First-principles data

Q: What does r2SCAN with HSE06 band edges give for a Pb-for-Zn substitution (Pb<sub>Zn</sub>) in ordered Mg<sub>0.125</sub>Zn<sub>0.875</sub>Se (F-43m, no. 216) (chemically ordered alloy, 4b site, 4 Se neighbors, mean bond length 2.47 Å) (remark: a further charge may be stable)?
A: The upper limit of the stable charge-state range is 2 e and the lowest value of q among the stable charge states is 0.00 e.

Q: What does r2SCAN on HSE06 geometries give for a defect pair of a missing O atom and a La-for-Al substitution (v<sub>O</sub>–La<sub>Al</sub>) in alpha-aluminium oxide (charge -1, spin 1/2, about C1 symmetry, nucleus: O with 4 Al at 1.86 to 2.06 Å, 2.9 Å from the atom with the most spin) (remark: in a test radical the isotropic part was over 25% off the all-electron value)?
A: The ¹⁷O Fermi contact term is -27.8 MHz and the electron–nuclear dipolar coupling constant T for ¹⁷O (A∥ = A<sub>iso</sub> + 2T) is -3.08 MHz.

Q: What does r2SCAN meta-GGA give for a defect pair of an O-for-F substitution and a Na-for-Ca substitution (O<sub>F</sub>–Na<sub>Ca</sub>) in CaF<sub>2</sub> (calcium difluoride) (Fm-3m, no. 225) (charge +2, Cs symmetry, atom: the defect's O, with 3 F and 1 Na as neighbours) (remark: the structure may be metastable in r2SCAN; the structure changed as it relaxed)?
A: The ω<sub>E</sub> (stiffest axis, all other atoms clamped) is 679 cm⁻¹, the single-atom vibrational frequency along the axis of intermediate stiffness with all other atoms frozen is 440 cm⁻¹ and the lowest vibrational wavenumber from the single-atom partial Hessian (all other atoms frozen) is 352 cm⁻¹.

Task: estimate the ωB97M-V//ωB97X-D3(BJ) result for the homogeneous gas-phase protolytic reaction between In(OH)<sub>2</sub>Cl and H<sub>2</sub>O producing In(OH)<sub>3</sub> and HCl.
Answer: enthalpy of reaction at 298 K 83.6 kJ/mol, Gibbs free energy of reaction at 100 °C and 1 bar 86.4 kJ/mol, Gibbs free energy of reaction at 200 °C and 1 bar 86.9 kJ/mol, Gibbs free energy of reaction at 300 °C and 1 bar 87.3 kJ/mol and Gibbs free energy of reaction at 400 °C and 1 bar 87.6 kJ/mol

Q: What does optB88-vdW//rev-vdW-DF2 give for the reaction MoO(acac)2(OH)* → MoO(acac)2* + OH* on Mo(111) (acac: acetylacetonate) (remark: the same calculation in rev-vdW-DF2 missed its lab check; close to its periodic image, so may depend on the cell's size)?
A: The activation energy (E<sub>a</sub>) relative to the adsorbed reactant state is 0.36 eV.

Q: What does TASK on r2SCAN+rVV10 geometries give for bromine-doped 2H-MoTe<sub>2</sub> (P63/mmc) at a doping level of 2.6×10²⁰ atoms/cm³ (1% Te-site substitution) (bulk van der Waals crystal, ordered neutral dopants, lattice fixed at undoped-host r2SCAN+rVV10 values, m (Cs) site, without spin-orbit coupling) (remark: not checked against measurements; another form is close in energy, and other methods may prefer it)?
A: The energy of the conduction valley at K relative to the band edge in the undoped host is 0.026 eV, the change on doping in the energy of the conduction valley at K relative to the band edge is -0.005 eV, the valence-band maximum minus the K valence-valley energy, undoped host is 0.038 eV and the change on doping in the depth of the valence valley at K below the valence band edge is -0.004 eV.

Q: What does r2SCAN-D4//ωB97X-D3(BJ) give for the reactant complex of the gas-phase protolysis WCl3F2 + HF → WCl2F3 + HCl (doublet) (remark: not checked against measurements; strong spin-orbit coupling is left out)?
A: The enthalpy at 298 K with respect to the infinitely separated reactants is -50.7 kJ/mol.

Q: What does rev-vdW-DF2//r2SCAN+rVV10 give for the reaction NH3 → NH2* + H* (dissociative adsorption) on bare InAs(110) (1.57 nm² cell) (remark: not checked against measurements)?
A: The pre-reaction adsorption energy, negative when bound is -0.99 eV, the energy change on going from the separated reactants to the product is 0.63 eV and the product energy referenced to the separated reactants, at the energetically preferred site found is 0.30 eV.

Q: What does HSE06 ΔSCF on r2SCAN geometries give for the metal atom (of those within 4 Å) whose 1s level changes most at an O vacancy (charge +2) in amorphous Ga-Zn-O with Ga:Zn = 1:1 (remark: not checked against measurements; a learned potential made the glass; most sites include a lasting rearrangement of the glass)?
A: The 1-standard-deviation spread of the Zn 2p XPS chemical shift over the 27 sites at which that atom is zinc is 0.47 eV.

Q: What does PBEsol ΔSCF on r2SCAN+rVV10 geometries give for a surface O atom (bonded to 4 La; 0.8 Å below the adsorbate-free surface's top heavy atom) beside reacted XeF2 (split into Xe (on La) and 2 × F (on La)) on pristine (0001) facet of hexagonal-phase La<sub>2</sub>O<sub>3</sub> (surface concentration Γ = 0.83 nm⁻²) (remark: its lab check passed, but had no case like this; other products may be lower; a little less sure, as it converged slowly)?
A: The O 1s core ionization energy (relative to the vacuum level of the surface with no adsorbate, calibrated using one experimental peak) is 533.55 eV.

Task: estimate the r2SCAN meta-GGA result for an Au-for-Al substitution (Au<sub>Al</sub>) in luzonite-type Ga<sub>0.75</sub>Al<sub>0.25</sub>As (ordered phase of the alloy).
Answer: QTAIM charge of the Au atom with the defect in the -1 charge state -0.27 e and QTAIM charge of the Au atom with the defect in the -2 charge state -0.33 e

Task: estimate the RPBE on r2SCAN geometries result for vacancy-mediated migration of Fe in Al<sub>3</sub>Ru<sub>2</sub> (I4/mmm, no. 139) (Ru-site substitutional–vacancy pair, vacancy also on the Ru site) (remark: not checked against measurements; an upper bound; activation energies built on it missed their lab check).
Answer: activation energy for migration within the (001) plane 2.96 eV, upper bound on the barrier to 3D long-range migration, E<sub>m</sub> 5.59 eV and highest transition-state energy among the impurity hops, referenced to the ground-state impurity–vacancy complex 2.30 eV